Simulation summary

NbWB (Cmcm) / r2SCAN+SOC / D(E) averaged from about 0.2 eV below to about 0.2 eV above E$_F$ 0.291 states/eV per atom
HT-TiPtGe(001), 15.0 Å film / r2SCAN+SOC / WF 4.4 eV
TaV5Rh2 (P-4m2) / HSE06 / D(E) averaged from about 0.4 eV below to about 0.4 eV above E$_F$ 0.555 states/eV per atom
Ni$_5$SiSeS (Cmcm) / r2SCAN+D3(BJ) / mass per unit volume 6.741 g cm⁻³ / mean nearest-neighbour (NN) spacing 2.262 Å / a 4.966 Å / unit-cell parameter b 17.29 Å / c-axis lattice parameter 4.966 Å / average nearest-neighbor distance around Se (CN = 4) 2.316 Å
B$_3$NPAs (Cm) / OFR2 / D(E) averaged from about 0.4 eV below to about 0.4 eV above E$_F$ 0.071 states/eV per atom
Rh$_4$NiSi$_2$(0001) (R-3m), 13.1 Å film / r2SCAN / WF 4.4 eV
Na$_2$LiCoH$_6$(110) (Fm-3m), 9.9 Å film / HSE06 / calculated minimum direct energy gap 4.238 eV
Ti$_5$V$_3$Al$_2$N$_6$ (P3m1), Hf$_{Ti}$ center (site 3 of 5), 5% Hf / r2SCAN / D(E) averaged from about 0.4 eV below to about 0.4 eV above E$_F$ 0.511 states/eV per atom
ordered Ga$_{0.5}$Al$_{0.5}$O (R-3m) / r2SCAN / a 2.802 Å / c-axis lattice parameter 18.19 Å
beta′-lithium nickel phosphate / r2SCAN / a 5.360 Å / unit-cell parameter b 8.110 Å / c-axis lattice parameter 6.101 Å
In$_5$S$_7$ (C2/m), neutral V$_{In}$ center (site 3 of 3), 36-atom cell, S-rich / HSE06 (remark: doubtful: it includes the strain energy of another functional's geometry) / formation energy E$_f$ -1.3 eV
BaCuGe$_3$, (100) film, about 9 Å thick (on the ordered crystal's own axes), with Au for the outermost Cu / PBEsol / calculated band gap E$_g$ 0.0 eV
Co3AgCu2 (P3m1), (11-20) surface, 7.7 Å film / r2SCAN (remark: doubtful: the cells may differ in a second way, such as a distortion that only some of them made, so their differences needn't come from the stated change) / separation of the film's two opposite outermost atomic planes 7.454 Å
famatinite Cu$_3$SbS$_4$, Ru$_{Sb}$ center, 1 in 4 / r2SCAN / a 5.315 Å / c-axis lattice parameter 10.70 Å / avg. dopant–NN distance (4 neighbors) 2.238 Å / relative variation of the volume per atom -2.467 %
ZrCu4Al8 (Immm), neutral C interstitial, 26-atom cell, from the pure elements / PBEsol / formation energy E$_f$ 0.8 eV
niobium(IV) selenide (P6$_3$/mmc), Al$_{Nb}$ center (site 1 of 2), 1 in 12 / r2SCAN+D3(BJ) / a 3.493 Å / c-axis lattice parameter 24.86 Å / avg. dopant–NN distance (6 neighbors) 2.529 Å / relative variation of the volume per atom 0.889 %
SnPtO$_4$, sheet / mBEEF / electron affinity χ 5.3 eV
CoAsO4 (C2/m), sheet, 4 layers / HSE06+D3 / calculated minimum direct energy gap 4.466 eV
NaAlSe$_2$(110) (I-42d), 4.7 Å film / rev-vdW-DF2 / electron affinity χ 3.1 eV
Hf5Ta2C7 (C2/m), B substituting for C (site 4 of 4), 1 in 21 / PET-MAD-S 1.6 (machine-learned potential) / energy of substitution 1.4 eV
AuCu$_5$Sn$_6$ (P-3m1) / SCAN / formation energy per atom -0.1 eV/atom
ordered Cd$_{0.2}$Zn$_{0.8}$S$_{0.6}$Te$_{0.4}$(010) (Imm2), 8.1 Å film / r2SCAN / ionization potential (IP) 5.1 eV
PdF4 (Cmce), sheet, 3 layers / HSE06+D3(BJ) / ionization potential (IP) 10.7 eV
Sr8Rh5 (Pm-3m), neutral Sr vacancy, 26-atom cell / r2SCAN / D(E) averaged from about 0.4 eV below to about 0.4 eV above E$_F$ 0.587 states/eV per atom